crystal & symmetry & case & theory & remark & result \\
\hline
Mn2 O1 Se1 & I$\bar{4}$m2, tetragonal & - & GGA-PBE & not the ground state & density of electronic states g(E) within roughly 0.2 eV on either side of the Fermi level 0.713 states/eV per atom; average electron speed at the Fermi level 1.671 10⁵ m/s; spin polarisation of the electronic states near the Fermi level 54.55 %; highest spin magnetic moment among all atomic sites 3.055 μB \\
La2 Lu1 O6 Sc1 & P4/mmm, tetragonal & - & MACE-MPA-0 (machine-learned potential) & without LO-TO splitting & ω$_{max}$(Γ) 755 cm⁻¹ \\
In3AlSb3As & Pm & +2.4% uniaxial strain along [010] & GGA-PBE & - & average volume per atom 33.2 A^3/atom \\
wurtzite CdS & P63mc & - & PET-OMAD-S (machine-learned potential) & - & wavenumber of the lowest-lying optical phonon at the Brillouin zone centre (negative if imaginary) 41.04 cm⁻¹ \\
Ba1 S1 Sb2 Ti2 & P4/mmm, tetragonal & -0.8% uniaxial strain along [001] & GGA-PBEsol & - & unit cell dimension a 4.682 angstrom; unit-cell parameter c 6.442 angstrom; mass density 5.981 g/cc; nearest-neighbor distance averaged over all atoms 2.669 angstrom; min. Ti–1NN distance 2.341 angstrom; maximum first-shell Ti–neighbour separation r$_{max}$ 2.341 angstrom \\
GaAlN2 & P3m1 & on the lattice of InAlN2 & GGA-PBEsol & - & computed energy band gap 1.66 eV \\
Sn2GeSiTe8 & P-42m & - & revPBE & doubtful: it includes the strain energy of another functional's geometry & formation energy from the elements 0.08 eV per atom \\
Al1 Cu1 Ga1 & Fmmm, orthorhombic & - & GGA-PBEsol & - & mass density 6.048 g/cc; nearest-neighbor distance averaged over all atoms 2.526 angstrom; unit cell dimension a 4.868 angstrom; length of lattice vector b 8.487 angstrom; unit-cell parameter c 8.519 angstrom; avg. NN distance at the Ga site (15 neighbors) 2.930 angstrom \\